With r²SCAN+U, we obtain for Rb3Ba2NpO6 in C2/m, monoclinic a size of the spin moment per neptunium atom with spin-orbit interaction included of 1.73 Bohr magnetons and a total spin magnetization with SOC of 1.87 μB per formula unit.
With r²SCAN+rVV10, we obtain for Na3Pr2TmSe6 in C2/m a shortest Tm–Se bond length of 2.84 Å, a shortest Pr–Se bond length of 2.96 Å and a shortest Na–Se bond length of 2.99 Å.
With r²SCAN shifted to the HSE06 gap, we obtain for K(F2)2(HF2) in C2/m, monoclinic a static refractive index n(0) of 1.44, a clamped-ion dielectric permittivity ε(∞) of 2.07, a RI at 589 nm of 1.46, a long-wavelength refractive-index anisotropy of 0.440, a Δn at 589 nm of 0.495 and a direct absorption edge (α = 1 μm⁻¹) of 4.95 eV.
Calculations on Ca3InBi2N in Immm, orthorhombic with r²SCAN+rVV10 yield a CIELAB lightness L* of 69, an a* coordinate in CIELAB color space of -1, a b* coordinate in CIELAB colour space of -10 and a C* (CIELAB color) of 10.
Calculations on Rb2ZnP2Se6 in P-1, triclinic with r²SCAN+rVV10 yield an E_hull of 0.0 meV/atom, a cohesive energy (E_coh) of 3.18 eV/atom and a density of 4.09 g/cm3.
Calculations on Zr2Ti2C3 in C2/m, monoclinic with DFT (r2SCAN) yield a real permittivity ε′ at 633 nm of 7.4 and an imaginary dielectric function ε2(633 nm) of 14.
Calculations on Cs3AmSb2O6 in P-3m1, trigonal with hybrid DFT (HSE06) yield a calculated smallest direct gap of 3.08 eV.
Calculations on CaY in P3m1 with DFT (r2SCAN) yield a net spin moment of 0.00 μ_B/atom.